Simulation summary

| crystal | symmetry | system | functional | remark | result |
|---|---|---|---|---|---|
| dissociative ionization of gaseous SnCl2(CO) to SnCl2⁺ + CO + 2e⁻ by electron impact | - | - | CCSD(T)//ωB97X-D3(BJ) | not checked against measurements | minimum energy thermochemically required for the reaction at 0 K 10.16 eV |
| amorphous indium gallium zinc oxide with an atomic ratio of In:Ga:Zn = 4:2:3 | - | In atom (neighbours O at 2.10, 2.11, 2.18, 2.21 and 2.32 Å; nearest metal In at 3.09 Å; 2.02 Å from the defect) at an O vacancy (charge +1; the missing O was bonded to 2 In and 1 Ga; nearest metals Ga at 1.7 Å, In at 2.0 Å, In at 2.1 Å, In at 3.1 Å and Ga at 3.2 Å) | DFT (r2SCAN) | a learned potential made the glass; this form is never the stable one in HSE06 | s-projected atomic spin population (PAW sphere) 0.021 electrons; p spin population ρ_p inside the atom's PAW sphere 0.024 electrons; l = 2 spin population in the atom's PAW augmentation sphere 0.009 electrons |
| an extra Cu atom in amorphous Hf2Si2O5N2 | - | charge +2, Fermi level at mid-gap, mean over cells' lowest sites | DD-PBE0 on r2SCAN geometries | not checked against measurements; a learned potential made the glass | E_sol vs. isolated Cu atom -1.40 eV |
| formation of H2O and Ge(OH)(GeH3)(SiH3)(OSiH3) from H2O2 and Ge(OH)(GeH3)(SiH3)2 in aqueous solution | - | in pure water, 1 M undissociated molecules, continuum solvation only | LC-ωPBE-D3(BJ)/SMD//B3LYP-D4 | checked against only a few measurements | reaction Gibbs energy Δ_rG at 25 °C -436.0 kJ/mol |
| amorphous Ta2O5 with 4.7 OH per nm² | - | reaction O-H* + MoO2(acac)2 → O-MoO(OH)(acac)2* (MoO2(acac)2 = bis(acetylacetonato)dioxomolybdenum), 1.27 nm² cell | r2SCAN+rVV10 | this method missed its lab check on barriers; one patch of a glass that a learned potential made; the slab has a lower form | activation barrier from the adsorbed state 1.02 eV; E_TS relative to the separated reactants -0.92 eV |
| layered hexagonal AlN (layers constrained to be planar) co-doped with 8.33% Ca on the cation sublattice and 8.33% O on the anion sublattice | - | σ = 0, single SQS configuration, Al44Ca4N44O4 | DFT-PBEsol | not checked against measurements | cell parameter a 3.342 Å; c lattice parameter 4.238 Å |
| Ru | P63/mmc | P trapped at a vacancy, P next to 12 Ru, including the vacancy's formation, P taken from P2 gas | RPBE on rescaled r2SCAN geometries | not checked against measurements | solution energy without ZPE correction -0.30 eV; zero-point-corrected dissolution energy (zero-point term from r²SCAN) -0.30 eV |
| Pd_6 on single-layer WSe2 | - | minimum-energy configuration found, non-reacted with the surface | r2SCAN+rVV10 | this method missed its lab check; this method wrongly makes the bulk metal magnetic | excess energy per atom relative to the bulk metal 1.70 eV |
| gaseous NiH | - | name: nickel monohydride | binary-encounter-Bethe (BEB) theory on Hartree-Fock orbitals with an ωB97M-V threshold | not checked against measurements; Hartree-Fock's electronic state may differ from DFT's | 10 eV total electron ionisation (EI) cross-section 0.208 Å²; 12 eV total electron ionisation (EI) cross-section 0.572 Å²; 15 eV total electron ionisation (EI) cross-section 1.19 Å²; 20 eV total electron ionisation (EI) cross-section 2.02 Å²; 30 eV total electron ionisation (EI) cross-section 3.06 Å²; 50 eV total electron ionisation (EI) cross-section 3.72 Å² |
| HfO2 (polar orthorhombic Pca2₁) doped with Lu on 6.25% of the cation sublattice and charge-balanced by vacancies on 1.56% of O sites | - | film orientation (001), biaxial strain 0%, alloy model: one Hf30Lu2O63 SQS, domain state: single, tensor axes: 1 = long axis, 3 = P direction from the fluorite reference | DFT-PBEsol | not checked against measurements | piezoelectric coefficient e33 -1.21 C/m²; piezoelectric coefficient e31 -1.30 C/m²; piezoelectric coefficient e32 -1.28 C/m²; piezoelectric coefficient e15 -0.18 C/m²; piezoelectric coefficient e24 0.65 C/m² |
| amorphous HfO2 with 6.7 OH per nm² | - | bis(ethylcyclopentadienyl)ruthenium adsorbed on a full inhibitor layer of bis(dimethylamino)dimethylsilane (bound by SiMe2(NMe2)2 + H* → SiC4H12N* + C2H7N; 1.7 per nm²), 1.19 nm² cell | transition-state theory on rev-vdW-DF2//r2SCAN+rVV10 | not checked against measurements; one patch of a glass that a learned potential made; with estimated vibrations | Arrhenius parameter E_a of molecular desorption at 250 °C 0.56 eV; log10 k_des (k_des in s⁻¹) for desorption of the intact molecule at 150 °C 11.5; log10 k_des (k_des in s⁻¹) for desorption of the intact molecule at 250 °C 12.8 |
| α-cristobalite SiO2(101) surface with 4.9 single silanols/nm² | - | etch step (*O)SnF3 + HF(g) + H2O(g) → *OH + H2O(g) + SnF4(g) (HF breaking the last Sn-O back bond, with H2O as the proton's relay; once the site has reacted with 2 HF; Sn in place of the reacting Si atom; the site also has a dative bond to *OH), 1.63 nm² surface cell | HSE06-D3(BJ)//r2SCAN+rVV10 | r2SCAN+rVV10 missed its lab check on barriers; a barrierless path may exist; a higher saddle may lie on the way; a lower adsorbed state, with the proton already passed, may exist; a proton is already shared or passed in the adsorbed state; the saddle covers only a later part of the step | activation energy from the adsorbed state 1.18 eV |